Formula & Case & Functional & C$_Q$(¹¹B) [MHz] & Spin density integrated over the atom's Voronoi cell [electrons] \\
\hline
β-trisilicon tetranitride & complex of C incorporated on the N sublattice and B incorporated on the Si sublattice, charge -1, spin 1/2, on the N site with 3 Si at a mean 1.73 Å, about Cs symmetry, nucleus: B with 3 N at 1.62 Å and 1 C at 1.64 Å, part of the defect, 1.64 Å from the atom with the most spin & r2SCAN on HSE06 geometries & -1.16 & -0.007 \\